Computed values

FeCoNi2B2 in Fmm2, #42, (110) facet, thickness t = 5.4 Å | GGA-PBE | electronic density of states near the Fermi level (within about 0.2 eV): 0.856 states/eV per atom | DOS spin polarization near EF: -45.11 % | max. atomic spin moment ms: 2.623 μB